Ru(0001) surface covered by a quarter monolayer of oxygen on hcp sites in a (2×2) pattern, reaction HfCl4 → HfCl3* + Cl* at a full inhibitor layer of butanethiol (bound by BuSH → C4H9S* + ½ H2; 5.7 per nm²), less one molecule per cell,, 1.76 nm² periodic slab model by optB88-vdW//r2SCAN+rVV10 (remark: not checked against measurements; the inhibitors move aside, over an unknown barrier; the reference layer relaxed to a lower form) -> reaction energy to the adsorbed products, relative to the separated reactants -0.40 eV
amorphous HfO2 film surface with an areal OH density of 6.7/nm², reaction Hf(NMe2)4 → HfC8H24N4(H)* (in which the surface's O-H bond parts, with what it took from the surface in brackets; Hf(NMe2)4 = tetrakis(dimethylamido)hafnium) at a full inhibitor layer of FC6H4NH2 (bound by FC6H4NH2 + OH* → C6H5NF* + H2O; 3.3 per nm²), less one molecule per cell,, 1.19 nm² periodic slab model by r2SCAN+rVV10 (remark: not checked against measurements; one patch of a glass that a learned potential made) -> reaction energy to the adsorbed products, relative to the separated reactants -1.51 eV
clean TiN(100), reaction RuO4 → RuO3* + O* at a full inhibitor layer of diethyl sulfide (bound by Et2S → C2H5S* + C2H5*; 2.2 per nm²), less one molecule per cell,, 1.78 nm² periodic slab model by optB88-vdW//r2SCAN+rVV10 (remark: not checked against measurements; other bonds change too) -> reaction energy to the adsorbed products, relative to the separated reactants -7.07 eV
bare W(110) surface, reaction Hf(NMe2)4 → C8H23HfN4* + H* (by C-H scission; Hf(NMe2)4 = tetrakis(dimethylamido)hafnium) at a full inhibitor layer of diethyl disulfide (bound by Et2S2 → 2 C2H5S*; 2.7 per nm²), 1.48 nm² periodic slab model by optB88-vdW//r2SCAN+rVV10 (remark: not checked against measurements; a product has no bond to the surface, and might desorb; the inhibitors move aside, over an unknown barrier) -> reaction energy to the adsorbed products, relative to the separated reactants 0.43 eV
hydroxylated α-cristobalite SiO2(101) (4.9 single silanols/nm²), reaction O-[C3H9Si]* + MoCl5 → O-MoCl4* + [C3H9Si]Cl at a full inhibitor layer of (dimethylamino)trimethylsilane (bound by SiMe3(NMe2) + H* → SiC3H9* + C2H7N; 2.5 per nm²), 1.63 nm² periodic slab model by optB88-vdW//r2SCAN+rVV10 (remark: not checked against measurements) -> reaction energy to the adsorbed products, relative to the separated reactants 0.08 eV, reaction energy from the separated reactants to the separated products 0.01 eV
bare Cu(111) surface, reaction Ru(tmm)(CO)3 → Ru(tmm)(CO)2* + CO* (Ru(tmm)(CO)3 = tricarbonyl(trimethylenemethane)ruthenium) at a full inhibitor layer of imidazole (bound by imidazole → C3H3N2* + ½ H2; 6.1 per nm²), 1.48 nm² periodic slab model by optB88-vdW//r2SCAN+rVV10 (remark: not checked against measurements; a product has no bond to the surface, and might desorb; a surface atom is drawn up, over an unknown barrier) -> reaction energy to the adsorbed products, relative to the separated reactants 1.02 eV